Simulation summary

Crystal & Symmetry & System & Theory & Remark & Result \\
\hline
GaSb & - & Cu migration by the interstitial mechanism, zinc-blende, charge +1 & RPA+ on HSE06's orbitals & - & three-dimensional diffusion barrier 0.14 eV \\
diamond-cubic carbon & Fd-3m & interstitial platinum diffusion, charge state 0 & HSE06 hybrid DFT & - & three-dimensional migration energy 4.70 eV \\
corundum alumina & R-3c & diffusion of aluminum-site beryllium via aluminum vacancies, charge state -4 & r2SCAN meta-GGA & The guest and the vacancy have formal charges of one sign, so they may repel, and be kept together only by the definition & migration barrier within the (0 0 1) plane 2.14 eV; highest saddle-point energy for solute jumps 1.08 eV; upper bound on the 3D migration barrier 2.30 eV \\
wurtzite gallium nitride & P63mc & diffusion of nitrogen-site sulfur via nitrogen vacancies, charge state +2 & HSE06 hybrid DFT & The guest and the vacancy have formal charges of one sign, so they may repel, and be kept together only by the definition & migration barrier within the (0 0 1) plane 4.32 eV; highest saddle-point energy for solute jumps 4.17 eV \\
AlAs & - & Sn migration by the interstitial mechanism, zinc-blende, charge 0 & RPA+ on r²SCAN's orbitals & - & three-dimensional diffusion barrier 0.78 eV \\
ordered zincblende Si0.5Ge0.5 & - & interstitial iron diffusion, charge state 0, unpaired electrons: 2 & RPA+ on HSE06's orbitals & The search reached its limit of time before it had tried every likely hop, so a lower path is likelier than usual & three-dimensional diffusion barrier 0.75 eV \\
wurtzite aluminum nitride & - & interstitial gold diffusion, charge state +1 & CCSD(T) embedded in RPA+ & r2SCAN's value in the smaller cell, where this and the later corrections are taken, differs from the larger cell's by 0.26 eV; this method missed its lab check & migration energy within the (0 0 1) plane 1.20 eV \\
polar orthorhombic hafnium oxide & - & interstitial tin diffusion, charge state 0 & r2SCAN meta-GGA & this method missed its lab check & migration energy E_m parallel to [1 0 0] 1.44 eV \\
4H-silicon carbide & P63mc & diffusion of silicon-site tellurium via silicon vacancies, charge state -2 & HSE06 hybrid DFT & - & migration barrier within the (0 0 1) plane 4.62 eV; highest saddle-point energy for solute jumps 2.55 eV \\
manganese metasilicate clinopyroxene & - & interstitial manganese diffusion, ion charge: 2, path: the easiest & r²SCAN+U on a learned potential's paths & - & migration energy 1.68 eV \\
ZrSiO4 & I41/amd & Fe migration by the interstitial mechanism, zircon-type, charge 0, unpaired electrons: 2 & HSE06 hybrid DFT & - & E_mig along [0 0 1] 0.32 eV \\
zincblende zinc sulfide & - & interstitial zirconium diffusion, charge state +2 & RPA+ on r²SCAN's orbitals & this method missed its lab check & three-dimensional diffusion barrier 0.78 eV \\